An N atom (bonded to 3 Si, and to Si of the surface) of intact adsorbed trisilylamine on bare Si(100), with buckled dimers (p(2×2)) (coverage 0.85 per nm²) was studied in r²SCAN on r²SCAN+rVV10 geometries (remark: at best metastable, as a reacted form is lower), where its Bader charge of N (ground state) equals -2.35 e, its Bader charge of N (with the core hole, counting its charge) equals -1.81 e and its adsorbate's gain of Bader electrons with the core hole (which overstates the charge transfer) equals 0.29. gaseous InH2(OMe) was studied in PBE0-D3(BJ), where its shortest In-H distance (centre to ligand) equals 1.704 Å, its longest In-H distance (centre to ligand) equals 1.714 Å, its In-O distance (centre to ligand) equals 1.988 Å, its intrinsic atomic orbital charge on the central In equals 0.85 e and its Bader charge on the central In equals 1.32 e. An O atom (bonded to 2 In and 2 Zn; 3.58 Å from the defect) at interstitial H (charge -1; as H on metal; nearest metals Zn at 1.7 Å, In at 1.7 Å, Zn at 2.5 Å, In at 3.1 Å and In at 3.3 Å) in amorphous In-Ga-Zn-O (In:Ga:Zn = 5:1:3) was studied in r2SCAN (remark: such values missed their lab check; a learned potential made the glass; usually not the lowest form at this charge), where its quadrupole coupling C_Q of ¹⁷O equals 2.20 MHz and its field-gradient asymmetry η equals 0.51. Within RPBE//rev-vdW-DF2, the reaction Mo((CH3)3CN)2(N(CH3)2)2* → Mo((CH3)3CN)2(N(CH3)2)* + N(CH3)2* on Mo(110) precovered with 3.4 N(CH3)2 per nm² (1.75 nm² cell) (remark: the reactant is unbound in this method, so this means little) is found to have an activation barrier from the adsorbed reactant of 4.90 eV. Within r²SCAN-D4//ωB97X-D3(BJ), gaseous SnEt2 (name: diethyltin) (remark: not checked against measurements) is found to have a vertical ionization energy of 7.55 eV, an adiabatic ionization energy of 7.22 eV, a vertical electron affinity of 0.87 eV, an adiabatic electron affinity of 0.98 eV and an anion vertical detachment energy of 1.01 eV. Within B2GP-PLYP-D3(BJ)//ωB97X-D3(BJ), the gas-phase bond fission of La(SiH3)Cl2 yielding La(SiH3)Cl + Cl (remark: not checked against measurements) is found to have a bond dissociation energy at 0 K of 5.22 eV. The reaction Mo(CO)6 → Mo(CO)5* + CO at a full inhibitor layer of hexanethiol (bound by HexSH + OH* → C6H13S* + H2O; 4.5 per nm²) on amorphous Al2O3 surface with an OH density of 7.2 nm⁻² (cell footprint 1.11 nm², gas pressure set to 10 Pa) was studied in transition-state theory on optB88-vdW//r²SCAN+rVV10 (remark: not checked against measurements; from a constrained structure, not a true saddle; one patch of a glass that a learned potential made; the final products' energy is unknown; the slab has a lower form; with estimated vibrations), where its log10 of the net rate per site in s⁻¹, ignoring competing reactions (150 °C) equals -55.1, its log10 of the net rate per site in s⁻¹, ignoring competing reactions (250 °C) equals -44.6 and its log10 of the net rate per site in s⁻¹, ignoring competing reactions (350 °C) equals -37.5. Within rev-vdW-DF2, cod adsorbed on Ir(211) (cod: 1,5-cyclooctadiene) (remark: this method missed its lab check) is found to have an adsorption energy (negative if bound) of -3.26 eV and a formation energy (against CH4(g) and H2(g)) of 4.93 eV. the reaction SiHF2-SiH3 + F⁻ (Si-Si cleavage, aqueous, Si cluster model) (3 added explicit waters, c(etchant) = 1 mol/L, along the associative path) was studied in ωB97M-V/SMD//B3LYP-D4 (remark: this method missed its lab check; in ωB97M-V/SMD it lies below a neighboring minimum, so is no barrier from that side), where its Gibbs energy of the fourth transition state relative to the separated reactants (2 H transfers, 25 °C) equals 25.0 kJ/mol. An I atom (in HHfI2O; bonded to Hf) of the adsorbed product of the step O-HfI3* + H2O → O-HfI2(OH)* + HI (earlier: HfI4 binds at O-H and loses I as HI) on hydroxylated monoclinic HfO2(-111), with 2.3 terminal OH and 2.3 bridging OH per nm² (coverage 0.76 per nm²) was studied in PBEsol ΔSCF on r²SCAN+rVV10 geometries (remark: its lab check passed, but had no case like this; the product may have lower forms), where its core-level I 3d5/2 binding energy (from the vacuum level of the adsorbate-free surface, calibrated to one measured line) equals 624.41 eV. interstitial O in amorphous In-Ga-Zn oxide (In:Ga:Zn = 1:3:2) (charge -1, with O bonded to Zn at 1.88 Å, Ga at 1.95 Å, In at 2.14 Å) was studied in r2SCAN (remark: a learned potential made the glass), where its Bader charge of that O equals -1.12 e. Within RPBE//r²SCAN+rVV10, a neutral As atom on Si's site in H-covered Si(001)-2×1, strained by +3.0% in its plane (2.51 nm² cell) (remark: r2SCAN+rVV10 missed its lab check) is found to have a segregation energy from the ninth atomic layer to the top atomic layer (negative if favourable) of 0.22 eV, a segregation energy from the ninth atomic layer to the second atomic layer (negative if favourable) of -0.07 eV, a segregation energy from the ninth atomic layer to the third atomic layer (between the dimer rows) (negative if favourable) of 0.07 eV, a segregation energy from the ninth atomic layer to the third atomic layer (under a dimer row) (negative if favourable) of -0.11 eV, a segregation energy from the ninth atomic layer to the fourth atomic layer (between the dimer rows) (negative if favourable) of 0.06 eV and a segregation energy from the ninth atomic layer to the fourth atomic layer (under a dimer row) (negative if favourable) of -0.04 eV. Within r2SCAN, an O atom (neighbours Ga at 1.88 Å (which has 4 O), Zn at 2.02 Å (4 O), Zn at 2.07 Å (4 O), In at 2.35 Å (5 O); 2.53 Å from the defect) at interstitial H (charge -1; as H on metal; nearest metals Zn at 1.6 Å, In at 1.8 Å, Ga at 2.5 Å, Zn at 3.0 Å and In at 3.2 Å) in amorphous InGaZnO4 generated with a cooling rate of 270 K/ps (remark: such values missed their lab check; a learned potential made the glass; usually not the lowest form at this charge) is found to have a quadrupole coupling C_Q of ¹⁷O of -2.58 MHz and a field-gradient asymmetry η of 0.53. the gas-phase ion-pair formation e⁻ + Nb(NMe2) → Nb⁺ + NMe2⁻ + e⁻ was studied in B2GP-PLYP-D3(BJ)//ωB97X-D3(BJ) (remark: not checked against measurements; an atom's spin-orbit lowering may be too small), where its thermochemical threshold energy at 0 K equals 9.78 eV. Within r²SCAN+rVV10, sphalerite-structure AlN:La (25 at.% of cations) (fully relaxed Al36La12N48 supercell, one special quasi-random structure) (remark: not checked against measurements) is found to have an energy relative to the wurtzite phase of -101.0 meV per formula unit. Within LAK + Boltzmann transport with a constant mean free path, Ir4Ca3Si4 [I-43m] (r²SCAN geometry) (remark: not checked against measurements) is found to have a transverse orbital magnetoresistance Δρ/ρ (averaged over three axes, with field times mean free path at 100 T nm) of 2.5 %, a transverse orbital magnetoresistance Δρ/ρ (averaged over three axes, with field times mean free path at 1000 T nm) of 63 %, a longitudinal orbital magnetoresistance Δρ/ρ (averaged over three axes, with field times mean free path at 100 T nm) of 1.7 % and a longitudinal orbital magnetoresistance Δρ/ρ (averaged over three axes, with field times mean free path at 1000 T nm) of 33 %. A Mo_W center in wolfram (W) [Im-3m] was studied in optB86b-vdW on r²SCAN geometries (remark: not checked against measurements), where its solution energy (against bulk Mo) equals -0.01 eV. Within r²SCAN+rVV10, an isolated slab with 8 metal-atom layers built from bulk P42/nmc ZrO2 in the (112) orientation (indexing cell 3.6 Å × 3.6 Å × 5.2 Å, NH3 uptake of 1 per 37 Å² per side) (remark: not checked against measurements; it may have no barrier to the lower form; sensitive to the arrangement of H; only metastable) is found to have a mean cation Bader charge in cation layer 7 (counted from the face with the higher vacuum level) of 2.67 e and a mean cation Bader charge in cation layer 8 (counted from the face with the higher vacuum level) of 2.63 e. An O atom (neighbours Ga at 1.84 Å (which has 4 O), Ga at 1.85 Å (4 O), In at 2.10 Å (6 O)) in amorphous ternary oxide containing indium and gallium in a mole ratio of 1 to 1 (pristine structure from quench run 4) was studied in HSE06 ΔSCF on r²SCAN geometries (remark: not checked against measurements; a learned potential made the glass), where its core-level O 1s binding-energy shift (relative to its element's mean in the defect-free film) equals 0.25 eV. wurtzite-structure Al0.67Sc0.33N with 12.5% cation-site occupancy by silicon and 4.17% charge-compensating metal-site vacancies (zero pressure, single Al24Sc16Si6N48 SQS realization, lowest switching path found with all atoms free to move independently, 48 f.u.) was studied in PBEsol (remark: not checked against measurements), where its switching barrier equals 36.3 meV per formula unit. cyclo[C(C(C)(CH3))CCHC(CH3)(O)CHCH]_ad → cyclo[C(C(C)(CH2))CCHC(CH3)(O)CHCH]_ad + H_ad on the (10-11) surface of Ru was studied in harmonic transition-state theory on RPBE//rev-vdW-DF2, where its log10 of the forward rate constant in s⁻¹ (200 °C) equals 5.6, its log10 of the forward rate constant in s⁻¹ (300 °C) equals 6.8, its log10 of the forward rate constant in s⁻¹ (400 °C) equals 7.7 and its log10 of the backward rate constant in s⁻¹ (300 °C, per site at unit coverages) equals 6.2. Within r²SCAN+rVV10, Rh_2 on low-temperature (α) cristobalite SiO2(101), 4.9 Cl·nm⁻² (remark: this method missed its lab check; reactions weren't searched for, so a lower one may exist) is found to have an energy of a form that breaks surface bonds, relative to the lowest intact form of -2.34 eV. RhNiP [P-62m] (r²SCAN geometry) was studied in r2SCAN, where its mean Fermi velocity equals 3.39 ×10⁵ m/s. Within transition-state theory on r²SCAN+rVV10, the reaction [C4H7O2]* + MoCl5 → Cl* + [C4H7O2]MoCl4 at a full inhibitor layer of butanoic acid (bound by nPrCOOH + NH2* → C4H7O2* + NH3; 4.3 per nm²) on amorphous Si3N4 with 4.3 NH2 and 4.3 NH per nm² (1.16 nm² cell, gas at 10 Pa) (remark: not checked against measurements; a structure isn't fully relaxed; from a constrained structure, not a true saddle; its edge-sharing tetrahedra may be unusually reactive; its electronic state is in doubt; one patch of a glass that a learned potential made; other bonds change too; the final products' energy is unknown; the slab has a lower form; with estimated vibrations) is found to have a log10 of the net rate per site in s⁻¹, ignoring competing reactions (250 °C) of -37.6, a log10 of the net rate per site in s⁻¹, ignoring competing reactions (400 °C) of -29.6 and a log10 of the net rate per site in s⁻¹, ignoring competing reactions (550 °C) of -24.6. the gas-phase reaction Hf(MeCp)2(CH3)2 + SiH3NHSiH3 → Hf(N(SiH3)2)(MeCp)2(CH3) + CH4 (second reactant: a molecular model of an imide bridge; surface modeled: silicon nitride) was studied in r²SCAN-D4//ωB97X-D3(BJ) (remark: not checked against measurements), where its reaction enthalpy at 298 K equals -128.2 kJ/mol. the reaction AlBrI* → AlBr* + I* on Al-terminated Al3Ta(110) was studied in RPBE//rev-vdW-DF2 (remark: this method puts whole depositions too far uphill; the surface itself rearranges), where its reaction energy (each species adsorbed separately) equals 0.40 eV. Within harmonic transition-state theory on rev-vdW-DF2, the TiSi2(131) surface step SiH3F(ad) → SiH2F(ad) + H(ad) (Strukturbericht C54, Si/Ti-terminated, cell edges a < b < c) (remark: this method missed its lab check on barriers) is found to have a log10 of the forward rate constant in s⁻¹ (200 °C) of 12.7, a log10 of the forward rate constant in s⁻¹ (300 °C) of 12.8, a log10 of the forward rate constant in s⁻¹ (400 °C) of 12.9, a log10 of the backward rate constant in s⁻¹ (300 °C, per site at unit coverages) of 8.1 and a log10 of the reaction probability per collision from the gas (300 °C) of 0.0. Within rev-vdW-DF2, the loss of one Cl atom from adsorbed AlHCl2 to the Co(0001) surface, leaving AlHCl* and Cl* (remark: this method puts whole depositions too far uphill; a bond is so stretched that an adsorbate may be little more than its pieces) is found to have a reaction energy (each species adsorbed separately) of -0.03 eV. a TiO2/ZrO2 superlattice (anatase structure, (001) orientation) (alternating 2 and 2 cation layers, stress-free, space group P21/m) was studied in r²SCAN+rVV10 (remark: not checked against measurements), where its mean bond length of Zr equals 2.076 Å, its shortest bond of Zr equals 2.033 Å, its effective coordination number of Zr equals 5.8, its largest displacement of Zr from its ideal site equals 0.22 Å, its mean bond length of Ti equals 1.946 Å and its shortest bond of Ti equals 1.841 Å. Within LAK with a full core hole on r²SCAN geometries, an O atom (of a hydroxyl; neighbours Zn at 2.00 Å (which has 4 O), In at 2.13 Å (6 O), In at 2.22 Å (6 O); H at 1.026 Å; 1.03 Å from the defect) at interstitial H (charge +1; as a hydroxyl; nearest metals Zn at 2.2 Å, Zn at 2.6 Å, In at 2.6 Å, In at 2.7 Å and In at 2.8 Å) in amorphous In-Ga-Zn-O (In:Ga:Zn = 4:2:3) (spectral broadening 1 eV, measured ZnO peak used as the energy calibration standard) (remark: such values missed their lab check; a learned potential made the glass) is found to have an onset of the O K-edge absorption (where the cross-section reaches 0.25 Mb) of 533.71 eV, a centroid of the O K-edge absorption (over 528 to 548 eV) of 539.74 eV and a peak energy of the O K-edge absorption (the only peak) of 539.0 eV. Within LAK on r²SCAN geometries, an O atom (bonded to 4 Zn; 3.51 Å from the defect) at an O vacancy (charge 0; the missing O was bonded to 1 In and 3 Zn; nearest metals Zn at 1.6 Å, Zn at 1.8 Å, In at 1.9 Å, Zn at 3.1 Å and Zn at 3.2 Å) in amorphous ternary oxide containing indium and zinc in a mole ratio of 1 to 3 (remark: such values missed their lab check; a learned potential made the glass; it may ionize in a larger cell) is found to have a quadrupole coupling C_Q of ¹⁷O of -3.17 MHz. the aqueous cleavage of the Si-N bond of Si(OSi(OH)3)(OH)2-NHSiH3 (a cluster model of nitride with silica on it) by F⁻ (3 added explicit waters, c(etchant) = 1 mol/L, along the associative path) was studied in ωB97M-V/SMD//B3LYP-D4 (remark: this method missed its lab check), where its electronic energy of the product complex relative to the separated reactants equals -97.7 kJ/mol.